First-principles data

Q: What does r2SCAN give for N₂SrZn₂ [#164] (at 600 K)?
A: The frequency ω at which the normalized cumulative κ_L of 100 nm grains reaches 50% is 104 cm^-1 and the frequency ω at which the normalized cumulative κ_L of 100 nm grains reaches 90% is 186 cm^-1.

Q: What does r2SCAN+rVV10 give for CdIn4P4S [R3m] (at 600 K)?
A: The frequency ω at which the normalized cumulative κ_L of 100 nm grains reaches 50% is 63 cm^-1 and the frequency ω at which the normalized cumulative κ_L of 100 nm grains reaches 90% is 118 cm^-1.